First-principles data

compound  symmetry  system  theory  remark  result
intermetallic La5RhGa2  Pbam, #55  point defect N_i  DFT (r2SCAN)  -  binding energy E_b of one inserted N atom 2.18 eV; change in cell volume induced by one extra nitrogen atom 0.2 Å3; total magnetic moment of the cell with one extra N atom relative to the pristine cell 0.00 μ_B
orthorhombic Ni4B3  -  point defect N_i  DFT (r2SCAN)  -  binding energy E_b of one inserted N atom -2.34 eV; change in cell volume induced by one extra nitrogen atom 9.6 Å3; total magnetic moment of the cell with one extra N atom relative to the pristine cell 0.00 μ_B
Zr2AlN MAX phase  -  point defect N_i  DFT (r2SCAN)  -  binding energy E_b of one inserted N atom 1.81 eV; change in cell volume induced by one extra nitrogen atom 3.2 Å3; total magnetic moment of the cell with one extra N atom relative to the pristine cell 0.00 μ_B
palladium tin antimonide Pd6SnSb  P4/mmm, #123  point defect N_i  DFT-PBEsol  -  binding energy E_b of one inserted N atom -3.01 eV; change in cell volume induced by one extra nitrogen atom 13.1 Å3; total magnetic moment of the cell with one extra N atom relative to the pristine cell 0.00 μ_B
zirconium titanium gallium carbide Zr2Ti2GaC3  P63/mmc, #194  point defect N_i  DFT (r2SCAN)  -  binding energy E_b of one inserted N atom 0.96 eV; change in cell volume induced by one extra nitrogen atom 1.9 Å3; total magnetic moment of the cell with one extra N atom relative to the pristine cell 0.00 μ_B
Ta3Al2N  P4132  interstitial N  DFT (r2SCAN)  -  binding energy E_b of one inserted N atom -0.60 eV; change in cell volume induced by one extra nitrogen atom 9.9 Å3; total magnetic moment of the cell with one extra N atom relative to the pristine cell 0.00 μ_B
mercury antimonide HgSb2  P-3m1, #164  point defect N_i  r²SCAN+rVV10  -  binding energy E_b of one inserted N atom -1.90 eV; change in cell volume induced by one extra nitrogen atom 15.3 Å3; total magnetic moment of the cell with one extra N atom relative to the pristine cell 0.00 μ_B
hafnium selenide Hf2Se  P63/mmc, #194  point defect N_i  DFT (r2SCAN)  -  binding energy E_b of one inserted N atom 3.68 eV; change in cell volume induced by one extra nitrogen atom 0.1 Å3; total magnetic moment of the cell with one extra N atom relative to the pristine cell 0.00 μ_B
Lu2Ge2O7  C2/m, #12  point defect N_i  DFT (r2SCAN)  with the framework broken  binding energy E_b of one inserted N atom -3.64 eV
intermetallic Zr3Ni6Al2  Im-3m, #229  point defect N_i  DFT (r2SCAN)  -  binding energy E_b of one inserted N atom 4.14 eV; change in cell volume induced by one extra nitrogen atom -3.0 Å3; total magnetic moment of the cell with one extra N atom relative to the pristine cell 0.00 μ_B
β-Nb2C  P-31m  interstitial N  DFT (r2SCAN)  -  binding energy E_b of one inserted N atom 2.20 eV; change in cell volume induced by one extra nitrogen atom 2.3 Å3; total magnetic moment of the cell with one extra N atom relative to the pristine cell 0.00 μ_B
cementite-type Fe3B  -  point defect N_i  DFT (r2SCAN)  -  binding energy E_b of one inserted N atom -1.00 eV; change in cell volume induced by one extra nitrogen atom 5.7 Å3; total magnetic moment of the cell with one extra N atom relative to the pristine cell -0.65 μ_B